Calculated properties

crystal & system & theory & shortest Al-Ru bond distance [Å] & maximum Al–Ru bond length [Å] & smallest bonded Al–Al distance [Å] & max. Al-Al bond distance [Å] & surface–adsorbate Al–O bond length [Å] \\
\hline
clean RuAl(110) & surface Al atom (bonded to 6 Ru and 4 Al, and to O of the adsorbate; level with the adsorbate-free surface's top heavy atom) beside intact adsorbed acetylacetone (enol), surface coverage 1.00 nm⁻² & r2SCAN+rVV10 & 2.54 & 2.79 & 2.94 & 3.00 & 1.86 \\